Computed values

According to DFT (PBEsol), Nb_Ge in Ge1 Hf1 O6 Zn2 (R3, rhombohedral) (1 in 4) has an a-axis lattice constant of 5.168 Å, a c-axis lattice parameter of 13.88 Å, an average bond length at the dopant site (6 nearest neighbors) of 2.024 Å and a relative change in mean atomic volume of 2.162 %.
At the SevenNet-0 (machine-learned potential) level, the (0001) face of low quartz (SiO2) (5.5 Å film) shows a specific surface energy of 2.2 J m⁻². Experiment gives SiO2 (quartz, P3121) a mean surface energy of 0.78 J/m² (powder).
At the PBEsol+D3 level, the (100) face of Cd1 Ge1 Sr1 Te4 (P-42m, tetragonal) (21.0 Å film) (remark: doubtful: it includes the strain energy of another functional's geometry) shows a specific surface energy of 0.4 J m⁻².
At the DFT-LDA level, Ge1 Si1 (P-6m2, hexagonal) shows a volume of 21 Å³/atom.
According to r2SCAN meta-GGA, Zn_Li in CuAu-type LiBi (6.25% Zn) has an a-axis lattice constant of 3.363 Å, a c-axis lattice parameter of 4.183 Å, an average bond length at the dopant site (12 nearest neighbors) of 3.226 Å and a relative change in mean atomic volume of 0.042 %.
According to DFT (PBE), the (110) face of Co3 Ir1 Ru1 (I4mm, tetragonal) (7.4 Å film) has a net magnetization of 0.9 Bohr magnetons per atom.
According to DFT (PBE), Pb_Li (site 2 of 2) in monoclinic Li2ZrO3 (1 in 12) has an a-axis lattice constant of 5.802 Å, a unit cell dimension b of 9.161 Å, a c-axis lattice parameter of 5.526 Å, an average bond length at the dopant site (6 nearest neighbors) of 2.571 Å and a relative change in mean atomic volume of 8.868 %.
According to r2SCAN meta-GGA, a nanosheet of Nb1 S1 Te1 (remark: doubtful) has a workfunction of 5.1 eV.
According to DFT-LDA, Sb_Sn in Ba1 F4 Sn1 (P4/nmm, tetragonal) (1 in 4) has a theoretical largest energy gap near the Fermi level of 2.852 eV and a theoretical energy gap between occupied and unoccupied states of 0.000 eV.
According to DFT-LDA, a (110) thin film of Se1 Zn1 (about 8 Å thick, with Te for the outermost Se) has an electron affinity χ of 3.6 eV.
According to r2SCAN meta-GGA, the (11-20) surface of ferroelectric LiNbO3 (R3c) (5.1 Å film) has a specific surface energy of 1.0 J m⁻².
At the HSE06 hybrid DFT level, Ge_B in a sheet of Al1 B1 N2 (1 in 8) shows a theoretical largest energy gap near the Fermi level of 2.260 eV, a theoretical energy gap between occupied and unoccupied states of 1.764 eV, a total spin moment per cell of 1 Bohr magnetons and a largest atomic spin magnetic moment of 0.177 Bohr magnetons.
At the DFT (PBE) level, v_B^0 (site 1 of 4) in B4 Nb1 Ti3 (Pm, monoclinic) (under -2.4% of biaxial strain in the (010) plane (on the ordered crystal's own axes), 32-atom cell, from the pure elements) shows a formation energy of 3.0 eV.
At the DFT (PBEsol) level, Br_i^0 in Al1 Br4 Cs1 (Pnma, orthorhombic) (24-atom cell) shows a total spin moment per cell of 1 Bohr magnetons and a largest atomic spin magnetic moment of 0.508 Bohr magnetons.
According to revTPSS, Br substituting for Cl in H4MnO2Cl2 (C2/m) (1 in 8) (remark: not the ground state) has a total spin moment per cell of 20 Bohr magnetons and a largest atomic spin magnetic moment of 4.465 Bohr magnetons.
At the HSE06 hybrid DFT level, CdV2O6 (C2/m) shows a theoretical smallest valence-to-conduction band gap at the same k-point of 4.111 eV.
At the DFT (PBEsol) level, a (110) film of GaAs (about 10 Å thick, with P for the outermost As) shows a theoretical band-gap energy of 0.7 eV.
According to r2SCAN meta-GGA, the (11-20) surface of PbCdSSe (P3m1) (8.1 Å film) has an electron affinity χ of 3.8 eV.
At the DFT (PBE) level, Au_Se^0 (4-fold site) in a sheet of Au1 In1 Se2 (36-atom cell, from the pure elements) shows a formation energy of 2.1 eV.
According to PBE+D3(BJ), a nanosheet of In2 S1 Se1 (P63mc, hexagonal) (2 layers) has an average distance from each atom to its closest neighbor of 2.598 Å, a thickness between the outermost atoms of 13.54 Å and an average interlayer spacing of 8.255 Å.
According to DFT (PBEsol), I_S in a sheet of In1 S1 (1 in 18) has an a-axis lattice constant of 3.879 Å, a thickness between the outermost atoms of 5.492 Å, an average bond length at the dopant site (3 nearest neighbors) of 2.969 Å and a change in the in-plane area per atom of 1.897 %.
At the PET-OMat-S (machine-learned potential) level, N_S (next to 1 Zr) in O4 Pb2 S2 Ti1 Zr1 (I4mm, tetragonal) (1 in 6) shows an energy of substitution of 2.5 eV.
According to DFT (PBE), Cs1 O6 W2 (Fd-3m, cubic) (remark: doubtful: it includes the strain energy of another functional's geometry) has an enthalpy of formation of -2.2 eV/atom.
According to DFT (PBE), the (100) face of C54 TiGe2 (3.8 Å film) has a workfunction of 4.1 eV.